Calculated properties

DFT-r2SCAN predicts that Fe2NiAl4 (I4/mmm) has an energy of formation of -0.3 eV per atom.
r2SCAN+rVV10 gives CuMnP2S6 (C2) an energy of formation of -0.5 eV per atom.
r2SCAN+rVV10 predicts that C26H24CuN6O6 (P-1) has an energy of formation of -0.2 eV per atom.
DFT-r2SCAN predicts that Y4PdZn (F-43m) has an energy of formation of -0.4 eV per atom.
DFT-r2SCAN gives Mg5Ag2Ga5 (C2/m) an energy of formation of -0.1 eV per atom.
r2SCAN+rVV10 predicts that RbAuSiS3 (C2/m) has an energy of formation of -0.9 eV per atom.
DFT-r2SCAN gives Ca2MgPt3Ge4 (P-4m2) an energy of formation of -0.8 eV per atom.
DFT-r2SCAN gives VCrPt14 (P4/mmm) an energy of formation of -0.2 eV per atom.
DFT-r2SCAN gives La3Pd2Sn7 (Cmmm) an energy of formation of -0.8 eV per atom.
DFT-r2SCAN predicts that ScTiSnC (P-3m1) has an energy of formation of -0.8 eV per atom.
DFT-r2SCAN predicts that Hf3GeAs2 (Immm) has an energy of formation of -1.0 eV per atom.
r2SCAN+rVV10 gives Ca3LaBi3 (P213) an energy of formation of -1.1 eV per atom.
r2SCAN+rVV10 gives B2 europium(II) selenide an energy of formation of -2.1 eV per atom. Experiment gives EuSe (Fm-3m) a formation enthalpy of -450.4 kJ/mol, or -2.334 eV/atom (298.15 K, derived from mean atomisation enthalpy, Knudsen effusion mass spectrometry).
r2SCAN+rVV10 gives CuAuGa2Te4 (I-42m) an energy of formation of -0.3 eV per atom.
DFT-r2SCAN gives Sr2SnGe2 (P4/mbm) an energy of formation of -0.6 eV per atom.
r2SCAN+rVV10 gives LaCrC (P4/nmm) an energy of formation of -0.1 eV per atom.